{"formula": "SnGe3Se4", "case": "sheet, -0.8% biaxial strain in its plane", "xc": "PBE", "reciprocal of the direction-averaged inverse hole effective mass [m0]": 0.182, "strain energy [meV per atom]": 1.047, "mean in-plane 2D stress (positive = tensile) [N/m]": -0.431}
{"formula": "Ni", "sg": "Fm-3m", "case": "-2.25% uniaxial strain along [110]", "xc": "r2SCAN", "net spin moment [Bohr magnetons per atom]": 0.70, "expt.": "unstrained Ni (fcc, Fm-3m): saturation moment per atom = 0.604 μB (0 K)"}
{"formula": "HfZrGe2O8", "sg": "I-4m2", "xc": "LDA", "mean atomic volume [Å3/atom]": 11.5}
{"formula": "Sn2GeSe6", "case": "sheet", "xc": "HSE06", "calculated direct band gap [eV]": 1.501}
{"formula": "Ba2TiSnO6", "sg": "P4/mmm", "case": "-1.2% biaxial strain in the (001) plane", "xc": "PET-MAD-S 1.6 (machine-learned potential)", "mean atomic volume [Å3/atom]": 13.2}
{"formula": "HfZr3O8", "sg": "Amm2", "case": "+2.25% uniaxial strain along [010]", "xc": "PBE", "unit-cell edge length a [angstrom]": 3.569, "cell length b [angstrom]": 7.394, "c lattice constant [angstrom]": 10.53, "density [g cm⁻³]": 6.932, "avg. NN distance rNN [angstrom]": 2.075, "distance from hafnium to the closest atom in its first coordination shell [angstrom]": 2.060}
{"formula": "InAlO3", "sg": "P63/mmc", "case": "+2% biaxial strain in the (10-10) plane", "xc": "HSE06@PBE", "calculated direct band gap [eV]": 3.891}
{"formula": "TiCo", "sg": "Pm-3m", "xc": "vdW-DF-cx", "density of electronic states g(E) within roughly 0.2 eV on either side of the Fermi level [states/eV per atom]": 1.240, "avg. Fermi velocity vF [10⁵ m/s]": 3.200, "spin polarization near EF [%]": 0.81, "maximum local spin moment [μB]": 0.584}
{"formula": "Mg2SSe", "sg": "P4/mmm", "case": "+0.75% uniaxial strain along [110]", "xc": "PBE", "me* [m0]": 0.31}
{"formula": "Fe2CoIn", "sg": "P4/mmm", "xc": "PBE", "remark": "without LO-TO splitting", "maximum zone-center phonon frequency (no LO-TO splitting) [cm^-1]": 250}
{"formula": "TaTi5C4Si2", "sg": "P-3m1", "case": "+2.25% shear strain between [1-100] and [11-20]", "xc": "LDA", "avg. NN distance rNN [angstrom]": 2.176, "distance from tantalum to the closest atom in its first coordination shell [angstrom]": 2.187, "maximum distance from Ta to its first-shell neighbors [angstrom]": 2.204}
{"formula": "Ga2BiSe4", "sg": "P4/nnc", "xc": "LDA", "ΔHf [eV per atom]": -0.50}